ErNi4In (F-43m): calculated and measured properties

Lattice constant a
- calculated, PBEsol: 6.921 Å
- expt.: 6.996 Å (MgCu4Sn type)